Computed values

[RS-DDH] alpha-tellurium(IV) oxide, substitutional Pd on the Te site (Pd_Te), 1 out of 8: theoretical gap between filled and empty levels = 2.070 eV
[DFT-LDA] MgAgCl₃ [P3̄1m], (101̄0) surface, 11.4 Å thin film: theoretical band gap = 2.98 eV
[DFT (PBEsol)] Ba2SrReO6 [I4/m]: density of states within about 0.4 eV of the Fermi level = 0.478 states/eV per atom, spin polarisation near the Fermi level = 19.06 %, largest spin moment on one atom = 0.216 μB
[HSE06 hybrid DFT] ScInZnSe₃ [P2₁/m], (010) surface, 7.8 Å thin film: theoretical smallest direct gap = 2.092 eV
[HSE06 hybrid DFT] ordered PbSe₀.₃₇₅Te₀.₆₂₅ [P2/m]: theoretical widest gap near the Fermi level = 0.815 eV, theoretical gap between filled and empty levels = 0.815 eV
[DFT (PBEsol)] LaPdBi₂, (101) slab, approximately 8 Å thick, indexed in the ordered unit cell, with As on the outermost Bi sites: theoretical band gap = 0.00 eV
[HSE06 hybrid DFT] Cr4SbSe8 [R-3m], S substituting for Se (3-fold site), 1 in 16: net spin moment of the cell = 22.49 μB, largest spin moment on one atom = 3.190 μB
[DFT (PBEsol)] Mg₂ZrPt₉ [P4/mmm], neutral Mg-on-Pt antisite (Mg_Pt) (site 1 of 4), 24 atoms per supercell: density of states within about 0.4 eV of the Fermi level = 0.591 states/eV per atom
[HSE06 hybrid DFT] FeCoNi₄S₈ [I4̄m2], neutral interstitial Co (Coᵢ), 28 atoms per supercell: density of states within about 0.4 eV of the Fermi level = 0.327 states/eV per atom
[MACE-MPA-0 (machine-learned potential)] Zr₃Pt₂PdZn₃ [P6̄2m]: energy of formation = -0.77 eV per atom
[PET-OMat-S (machine-learned potential)] ordered SrS₀.₂Se₀.₈ [I4/mmm], (100) surface, 4.4 Å thin film: surface energy = 0.58 J/m²
[DFT (PBEsol)] Ba₃Pd₂Ga₂ [Immm]: elastic Debye temperature = 142.3 K
[PBE0] Sr4IrO6 [R-3c], H substituting for O, 1 in 24 (remark: doubtful): theoretical widest gap near the Fermi level = 2.115 eV
[sX-LDA] YBiSe [P4/nmm], S substituting for Se, 25% S (remark: doubtful: the k-mesh, or the interpolation on it, may be too coarse): density of states within about 0.4 eV of the Fermi level = 0.088 states/eV per atom
[DFT (PBEsol)] Ge₂SbTe₄ [C2/m], (110) surface, 7.8 Å thin film: surface energy = 0.27 J/m²
[r2SCAN meta-GGA] Ge₃C₂ [Imm2]: density of states within about 0.2 eV of the Fermi level = 0.050 states/eV per atom
[r2SCAN meta-GGA] TaRu3B [Pm-3m], neutral Ta interstitial, 40-atom cell: density of states within about 0.4 eV of the Fermi level = 0.349 states/eV per atom
[M06-2X] InBiO4 [P2/c], Ga substituting for In, 1 in 4: theoretical gap between filled and empty levels = 4.274 eV
[HSE06 hybrid DFT] WP2 [Cmc21], (100) surface, 9.5 Å film: work function = 4.85 eV
[r2SCAN meta-GGA] Pt₅Ni₄ [I4/mmm], (110) surface, 22.7 Å thin film: density of states within about 0.2 eV of the Fermi level = 1.088 states/eV per atom, spin polarisation near the Fermi level = -65.93 %, largest spin moment on one atom = 1.061 μB
[DFT (PBEsol)] Sc2Cu2Sn [Cmmm]: volume = 17.7 Å³ per atom
[HSE06 hybrid DFT] BaNbRhAs2 [I-4m2], (100) surface, 12.2 Å film: density of states within about 0.2 eV of the Fermi level = 0.389 states/eV per atom
[r2SCAN+rVV10] Ba₃Hf₃AsP₅ [Cm]: energy of formation = -1.33 eV per atom
[HISS] FeCoNi₄ [Pmm2], (110) surface, 4.0 Å thin film (remark: doubtful: it includes the strain energy of another functional's geometry): surface energy = 1.45 J/m²